Calculated properties

Calculations on Cr2FeNi3 [P4/mmm] with DFT (LDA) yield an E_f of 0.00 eV per atom.